{"formula": "monoclinic hafnia", "sg": "P2₁/c", "case": "(Sn_Hf + Ta_Hf) complex, charge 0, spin 1/2, about C1 symmetry, nucleus: O with 3 Hf at 2.10 to 2.21 Å and 1 Sn at 2.36 Å, 2.36 Å from the atom with the most spin", "xc": "hybrid DFT (HSE06)", "remark": "this charge is never the stable one", "smallest-magnitude principal value of the ¹⁷O hyperfine tensor [MHz]": -58.6, "principal component of A(¹⁷O) with the second-largest magnitude [MHz]": -58.9, "largest-magnitude principal value of the ¹⁷O hyperfine tensor [MHz]": -80.1, "core-polarisation term of the isotropic ¹⁷O HFCC [MHz]": 4.78}
{"formula": "α-Al2O3", "sg": "R-3c", "case": "Nb on Al's site, charge 0, spin 1, about C3 symmetry, nucleus: O with 3 Al at 1.82 to 1.97 Å and 1 Nb at 2.04 Å, 2.04 Å from the atom with the most spin, mean of 3 alike", "xc": "hybrid DFT (HSE06)", "smallest-magnitude principal value of the ¹⁷O hyperfine tensor [MHz]": 1.22, "principal component of A(¹⁷O) with the second-largest magnitude [MHz]": -2.42, "largest-magnitude principal value of the ¹⁷O hyperfine tensor [MHz]": 5.68, "core-polarisation term of the isotropic ¹⁷O HFCC [MHz]": 2.09}
{"formula": "monoclinic zirconium dioxide", "case": "(Ti_Zr + V_O) complex, charge -1, spin 1/2, on the O site with 3 Zr at a mean 2.09 Å, about C1 symmetry, nucleus: O with 2 Zr at 2.03 to 2.05 Å and 1 Ti at 2.06 Å, 2.06 Å from the atom with the most spin", "xc": "hybrid DFT (HSE06)", "smallest-magnitude principal value of the ¹⁷O hyperfine tensor [MHz]": 1.60, "principal component of A(¹⁷O) with the second-largest magnitude [MHz]": 5.99, "largest-magnitude principal value of the ¹⁷O hyperfine tensor [MHz]": 7.58, "core-polarisation term of the isotropic ¹⁷O HFCC [MHz]": -0.69}